DFT results

compound	system	method	remark	factor by which the reverse reaction is faster with hydrogen than with deuterium at 125 °C	factor by which the reverse reaction is faster with hydrogen than with deuterium at 400 °C
threefold-coordinated Si with two O and one Si neighbours and an unpaired dangling bond, near the SiO<sub>2</sub>/Si(001) interface (model 2)	0.9 Å into the amorphous SiO2 from interface 1, total charge 0, reaction: Si-F + H2O → Si-OH + HF	r2SCAN + harmonic transition-state theory	one path at one site in one model; the products have a lower arrangement; only H's modes are counted, with one too many at the saddle; no tunnelling; not checked against measurements	1.1	1.1